Simulation summary

compound & space group & case & theory & remark & result \\
\hline
initially clean Rh(111) after adsorption of 5.4 F atoms per nm² & - & removal of one surface atom as RhF3(g), A = 0.75 nm² per surface cell & r2SCAN+rVV10 & not checked against measurements; an upper bound; its electronic state is in doubt; r2SCAN+rVV10's magnetism here may be an artefact & E_rem, lowest value among the sites found, any ligands sourced from the surface 5.86 eV \\
NbN & P-6m2 & dissolved Pd, rich limits set by the pure elements or spontaneous vacancies, ignoring other compounds & DFT (r2SCAN) & not checked against measurements & Q_int (equilibrium, Nb-rich, from the most stable site) 9.22 eV; Q_int (equilibrium, N-rich, from the most stable site) 11.87 eV \\
protonolysis reaction Al(CH3)3 + (CH3)2NNH2 → Al(CH3N(CH3)NH)(CH3)2 + CH4 in the gas phase & - & - & transition-state theory with Eckart tunneling on PBE0-D3(BJ)//ωB97X-D3(BJ) & the same calculation in ωB97M-V missed its lab check on rates & base-10 logarithm of the limiting high-pressure rate constant k∞ in cm³ molecule⁻¹ s⁻¹ at 100 °C -15.7; base-10 logarithm of the limiting high-pressure rate constant k∞ in cm³ molecule⁻¹ s⁻¹ at 200 °C -15.6; base-10 logarithm of the limiting high-pressure rate constant k∞ in cm³ molecule⁻¹ s⁻¹ at 300 °C -15.4; base-10 logarithm of the limiting high-pressure rate constant k∞ in cm³ molecule⁻¹ s⁻¹ at 400 °C -15.3 \\
an O vacancy with added N near the interface of amorphous HfO2 on amorphous Al2O3 & - & 0.1 Å into the amorphous Al2O3 from interface 1 & hybrid DFT (HSE06) & one site in one model & total spin moment in charge state 0 1 Bohr magnetons; closest-neighbor bond length of the N atom, to Al, charge state 0 1.856 Å; IAO partial charge on N (charge state 0) -0.74 e; largest local magnetic moment by Hirshfeld analysis, on N, charge state 0 0.71 Bohr magnetons \\
clean AlN(10-10) surface & - & ordered monolayer of the phosphonic acid C18H39O3P (R-PO(OH)2 → RPO3H* + H*, R = octadecyl, H* on a surface anion) & r2SCAN+rVV10 on rev-vdW-DF2 geometries & this kind of calculation missed its lab check; at one density or more, protons moved, so the layer isn't quite the equation's product; at one density or more, the molecules pull a cation off the surface, and may etch it & surface coverage that minimizes the energy per molecule (out of 2.59, 3.24 and 4.32) 3.24 molecules/nm² \\
amorphous indium-gallium oxide (1:2 In:Ga) & - & O atom (bonded to 2 In and 2 Ga; to 2 In and 1 Ga without the defect; 3.77 Å from the defect) at an O vacancy (charge +2; the missing O was bonded to 3 In and 1 Ga; nearest metals In at 2.3 Å, In at 2.3 Å, Ga at 2.5 Å, In at 2.9 Å and Ga at 3.6 Å) & DFT (r2SCAN) & not checked against measurements; a learned potential made the glass; includes a lasting rearrangement of the glass; without the cell's charged background, about 0.2 eV higher per unit of positive charge; with the core hole its sign may differ & initial-state oxygen 1s core-electron binding energy minus its mean value in the film without defects -0.23 eV; O 1s binding energy shift in the initial-state approximation, relative to the same atom without the defect 0.49 eV \\
polar Pca2₁ HfO2 containing Y on 6.25% of cation sites together with compensating O-site vacancies on 1.56% of O sites & - & film orientation (111), biaxial strain +3%, one Hf30Y2O63 SQS, switching path: uniform, via Pbcm, oxygen through the cation planes & r2SCAN+rVV10 & - & mean anion displacement between the two polarization states, relative to the cations 0.804 Å; effective charge per anion over the polarisation reversal path -2.03 e \\
Dy2O3 & Ia-3 & interstitial Ni & hybrid DFT (HSE06) & a lower state may be missing; a further charge may be stable; a charge may not be stable; this method missed its lab check & most positive thermodynamically stable charge state 3 e \\
a-InGaZnO (In:Ga:Zn = 1:3:6) & - & O atom (bonded to 4 Zn; 3.72 Å from the defect) at an O vacancy holding one H (charge +1; as H on metal; the missing O was bonded to 2 Ga and 1 Zn; nearest metals Ga at 1.8 Å, Ga at 1.8 Å, Zn at 2.6 Å, Zn at 3.2 Å and Ga at 3.4 Å) & DFT (r2SCAN) & such values missed their lab check; a learned potential made the glass & ¹⁷O quadrupole coupling constant (C_Q) 1.32 MHz; ηQ 0.73 \\
Ga vacancy near the Al2O3/As-terminated In0.5Ga0.5As(001) interface & - & d = 2.4 Å from interface 1 on the In0.5Ga0.5As side, upper In0.5Ga0.5As (001) face with As termination contacting Al2O3, 4×As coordination & HISS & one site in one model; includes a wider rearrangement of the stack; the carrier is trapped on other atoms nearby; not converged with the cell's size; the same calculation in HSE06 missed its lab check & Hubbard U of the defect level, U_eff, with q = -2 as the middle charge state -0.34 eV \\
β-Si3N4(10-10) with 4.5 NH2 and 4.5 NH per nm² & - & surface N atom (bonded to H and Si, and to W of the adsorbate; level with the adsorbate-free surface's top heavy atom) beside intact adsorbed WF6, coverage 0.76 per nm² & r2SCAN on r2SCAN+rVV10 geometries & a bond of the surface opens & Bader charge on N in the ground state -1.61 e; final-state partial charge on N from Bader analysis, including the charge of the core hole -1.40 e \\
bond scission of adsorbed CH3C(O)O that gives CH2C(O)O* and H* on iridium (100) & - & - & optB88-vdW//rev-vdW-DF2 & the same calculation in rev-vdW-DF2 missed its lab check & reaction barrier measured from the adsorbed reactant 1.02 eV \\